Calculated properties

HISS predicts that silicon substituted for carbon near the interface of SiO2 with the (11-20) face of 4H-SiC (distance to interface 2: 2.0 Å, within 4H-SiC, site coordination: 4 Si) (remark: one site in one model; shallow levels aren't counted; includes a wider rearrangement of the stack; its depth differs with its charge) has a lowest-formation-energy charge state with the Fermi level at the valence band edge of 4H-SiC of 2 e and a stable charge state at the CBM of 4H-SiC of 0.00 e.